Relaxed structures from a DFT study of Mn substituting for Al at the Σ3 (111)[1-10] symmetric tilt grain boundary in CsCl-type RuAl

They can include metastable forms and reference structures, such as a clean host or a free molecule. Learned potentials proposed many of the starting structures, and made any amorphous part.

A slab (55 Al, 1 Mn and 56 Ru atoms, net moment 6.1 μB), relaxed in r2SCAN with the first 20 atoms held:
112
Lattice="8.4373 0 0 4.2186 7.3069 0 0 0 36.33" pbc="T T F"
Al 2.105 2.441 15.773
Al 6.323 2.441 15.773
Al 4.214 6.095 15.773
Al 8.433 6.095 15.773
Ru 2.105 0.006 16.574
Ru 6.323 0.006 16.574
Ru 4.214 3.659 16.574
Ru 8.433 3.659 16.574
Al 4.214 1.224 17.731
Al 8.433 1.224 17.731
Al 6.323 4.877 17.731
Al 10.542 4.877 17.731
Ru 2.105 0.006 18.892
Ru 6.323 0.006 18.892
Ru 4.214 3.659 18.892
Ru 8.433 3.659 18.892
Al 2.105 2.441 19.678
Al 6.323 2.441 19.678
Al 4.214 6.095 19.678
Al 8.433 6.095 19.678
Ru 6.324 0.007 6.827
Ru 5.039 4.138 6.809
Ru 7.61 4.137 6.808
Ru 6.324 6.366 6.806
Al 4.034 1.329 7.147
Al 8.614 1.329 7.146
Al 10.543 4.668 7.146
Ru 6.324 2.212 7.864
Ru 4.014 6.212 7.864
Ru 8.634 6.211 7.864
Ru 2.105 2.442 8.006
Al 2.105 0.1 8.995
Al 4.132 3.613 8.994
Al 8.514 3.613 8.995
Al 6.323 0.007 9.235
Ru 6.323 4.877 9.333
Ru 4.213 1.224 9.767
Ru 8.433 1.224 9.767
Ru 10.542 4.877 9.767
Al 6.323 2.456 10.615
Al 4.226 6.089 10.616
Al 8.421 6.088 10.616
Al 2.105 2.443 10.653
Ru 4.247 3.678 11.46
Ru 8.4 3.678 11.459
Ru 6.323 7.275 11.46
Ru 6.323 0.006 11.582
Al 4.205 1.228 12.383
Al 8.441 1.229 12.383
Al 6.323 4.877 12.352
Al 10.542 4.867 12.383
Ru 2.105 2.441 13.228
Ru 6.323 2.449 13.236
Ru 4.22 6.091 13.237
Ru 8.426 6.091 13.237
Al 2.105 0.002 13.972
Al 6.323 0.005 14.026
Al 4.217 3.661 13.972
Al 8.43 3.66 13.972
Ru 4.207 1.228 15.112
Ru 8.44 1.228 15.112
Ru 6.324 4.877 15.121
Ru 10.542 4.869 15.113
Ru 6.324 4.877 20.349
Ru 4.212 1.225 20.356
Ru 8.435 1.225 20.356
Ru 10.542 4.875 20.355
Al 2.105 0.005 21.487
Al 6.324 0.005 21.471
Al 4.214 3.658 21.488
Al 8.433 3.658 21.488
Ru 2.105 2.44 22.217
Ru 6.323 2.439 22.213
Ru 4.212 6.095 22.214
Ru 8.435 6.095 22.214
Al 4.212 1.224 23.085
Al 8.434 1.224 23.085
Al 6.323 4.877 23.05
Al 10.542 4.874 23.084
Ru 2.105 0.003 23.99
Ru 6.323 0.005 23.96
Ru 4.216 3.66 23.991
Ru 8.43 3.66 23.991
Al 2.105 2.441 24.815
Al 6.323 2.425 24.813
Al 4.201 6.102 24.813
Al 8.445 6.102 24.813
Ru 6.323 4.876 25.635
Ru 4.205 1.227 25.701
Ru 8.442 1.227 25.701
Ru 10.542 4.866 25.7
Al 6.323 0.005 26.508
Al 4.219 3.661 26.591
Al 8.428 3.661 26.591
Al 6.323 7.305 26.591
Ru 2.105 2.44 27.418
Ru 6.323 2.429 27.392
Ru 4.205 6.098 27.392
Ru 8.442 6.098 27.392
Al 6.323 4.875 28.107
Al 4.184 1.24 28.282
Al 8.462 1.24 28.282
Al 10.542 4.841 28.281
Ru 6.323 0.004 29.048
Ru 4.279 3.695 29.235
Ru 8.368 3.695 29.235
Ru 6.323 7.235 29.234
Al 6.323 2.335 29.897
Al 2.105 2.439 29.88
Al 4.123 6.145 29.898
Al 8.524 6.145 29.898
Mn 6.323 4.875 30.713

A slab (56 Al and 56 Ru atoms, net moment 2.7 μB), relaxed in r2SCAN with the first 20 atoms held:
112
Lattice="8.4373 0 0 4.2186 7.3069 0 0 0 36.33" pbc="T T F"
Al 2.105 2.441 15.773
Al 6.323 2.441 15.773
Al 4.214 6.095 15.773
Al 8.433 6.095 15.773
Ru 2.105 0.006 16.574
Ru 6.323 0.006 16.574
Ru 4.214 3.659 16.574
Ru 8.433 3.659 16.574
Al 4.214 1.224 17.731
Al 8.433 1.224 17.731
Al 6.323 4.877 17.731
Al 10.542 4.877 17.731
Ru 2.105 0.006 18.892
Ru 6.323 0.006 18.892
Ru 4.214 3.659 18.892
Ru 8.433 3.659 18.892
Al 2.105 2.441 19.678
Al 6.323 2.441 19.678
Al 4.214 6.095 19.678
Al 8.433 6.095 19.678
Ru 6.323 0.007 6.827
Ru 5.038 4.138 6.808
Ru 7.609 4.138 6.808
Ru 6.323 6.366 6.807
Al 4.033 1.329 7.146
Al 8.614 1.329 7.146
Al 10.542 4.668 7.146
Ru 6.323 2.212 7.863
Ru 4.013 6.211 7.864
Ru 8.634 6.211 7.864
Ru 2.105 2.442 8.007
Al 2.105 0.1 8.995
Al 4.132 3.613 8.994
Al 8.514 3.613 8.994
Al 6.323 0.007 9.234
Ru 6.323 4.878 9.331
Ru 4.214 1.224 9.767
Ru 8.433 1.224 9.767
Ru 10.542 4.877 9.767
Al 6.323 2.456 10.615
Al 4.226 6.089 10.616
Al 8.421 6.089 10.616
Al 2.105 2.443 10.653
Ru 4.247 3.678 11.459
Ru 8.4 3.678 11.459
Ru 6.323 7.275 11.46
Ru 6.323 0.006 11.582
Al 4.206 1.228 12.383
Al 8.441 1.228 12.383
Al 6.323 4.878 12.352
Al 10.542 4.867 12.383
Ru 2.105 2.441 13.228
Ru 6.323 2.449 13.236
Ru 4.221 6.091 13.237
Ru 8.426 6.091 13.237
Al 2.105 0.002 13.972
Al 6.323 0.005 14.026
Al 4.217 3.661 13.972
Al 8.43 3.661 13.972
Ru 4.207 1.228 15.112
Ru 8.44 1.228 15.112
Ru 6.324 4.877 15.121
Ru 10.542 4.869 15.113
Ru 6.324 4.877 20.35
Ru 4.212 1.225 20.358
Ru 8.435 1.225 20.357
Ru 10.542 4.874 20.357
Al 2.105 0.005 21.488
Al 6.324 0.005 21.471
Al 4.213 3.658 21.488
Al 8.434 3.658 21.488
Ru 2.105 2.44 22.218
Ru 6.323 2.438 22.214
Ru 4.211 6.096 22.214
Ru 8.436 6.096 22.214
Al 6.323 4.877 23.034
Al 4.212 1.224 23.085
Al 8.435 1.224 23.085
Al 10.542 4.873 23.084
Ru 2.105 0.001 23.992
Ru 6.323 0.004 23.961
Ru 4.218 3.661 23.993
Ru 8.429 3.661 23.993
Al 2.105 2.44 24.816
Al 6.323 2.421 24.818
Al 4.198 6.104 24.818
Al 8.449 6.104 24.818
Ru 6.323 4.876 25.606
Ru 4.205 1.227 25.699
Ru 8.441 1.227 25.699
Ru 10.542 4.865 25.698
Al 6.323 0.004 26.511
Al 2.105 0.001 26.593
Al 4.218 3.66 26.595
Al 8.429 3.66 26.595
Ru 2.105 2.44 27.417
Ru 6.323 2.431 27.401
Ru 4.206 6.098 27.402
Ru 8.44 6.098 27.402
Al 6.323 4.875 28.049
Al 4.184 1.24 28.283
Al 8.463 1.24 28.283
Al 10.542 4.841 28.284
Ru 6.323 0.005 29.054
Ru 4.277 3.695 29.248
Ru 8.37 3.695 29.248
Ru 6.323 7.236 29.246
Al 6.323 2.333 29.913
Al 2.105 2.44 29.882
Al 4.12 6.147 29.916
Al 8.527 6.147 29.916
Al 6.323 4.876 30.617
